DFT results

Formula; Symmetry; Theory; Bulk modulus K [GPa]
tetragonal Al1 As2 Y1; P4/mmm; DFT (LDA); 81
LiAs; P4/mmm; vdW-DF; 49
trigonal C3 Ge4 Pb1; P3m1; GFN1-xTB (tight binding); 102
SrCaHf2O6; P4/mmm; MACE-MPA-0 (machine-learned potential); 167